Simulation summary

At the DFT (r2SCAN) level, Be2SrPAs (I4mm) shows a CBM effective mass of 0.57 mₑ.